Calculations on a surface Co atom (bonded to 7 Si, and to B of the adsorbate; 0.6 Å below the adsorbate-free surface's top heavy atom) beside intact adsorbed BCl3 on clean CoSi2(111) with the surface stacking sequence Si/Co/Si (surface coverage 0.91 nm⁻²) with RPBE ΔSCF on r²SCAN+rVV10 geometries (remark: its lab check passed, but had no case like this; its calibration, in a metal, may not carry over; at best metastable, as a reacted form is lower) yield a Co 2p3/2 binding energy (referenced to the Fermi level, calibrated to one measured line) of 778.96 eV. Calculations on a surface Co atom (bonded to H and 9 Co, and to As of the adsorbate; 0.1 Å above the adsorbate-free surface's top heavy atom) beside reacted AsH3 (split into As (on Co) and 3 × H (on Co)) on adsorbate-free Co(0001) (surface coverage 1.19 nm⁻²) with r²SCAN ΔSCF on r²SCAN+rVV10 geometries (remark: its lab check passed, but had no case like this; its calibration, in a metal, may not carry over; other products may be lower; about the mean of a spin-split line) yield a Co 2p3/2 binding energy (referenced to the Fermi level, calibrated to one measured line) of 778.35 eV.